Simulation summary

transition-state theory on rev-vdW-DF2//r²SCAN+rVV10 run on amorphous HfO2 with 6.7 OH per nm², trimethylgallium adsorbed on a full inhibitor layer of butanethiol (bound by BuSH + OH* → C4H9S* + H2O; 3.3 per nm²), 1.19 nm² cell, gas at 10 Pa (remark: not checked against measurements; one patch of a glass that a learned potential made; with estimated vibrations) finished: log10 θeq of the intact molecule at 250 °C, neglecting reactions = -7.8
transition-state theory on r²SCAN+rVV10 run on TiN(100) (clean surface), tricarbonyl(trimethylenemethane)ruthenium adsorbed on a full inhibitor layer of pentanenitrile (bound by BuCN → C5H8N* + ½ H2; 2.8 per nm²), 1.78 nm² cell, gas at 10 Pa (remark: not checked against measurements; its electronic state is in doubt; with estimated vibrations) finished: log10 θeq of the intact molecule at 250 °C, neglecting reactions = -6.6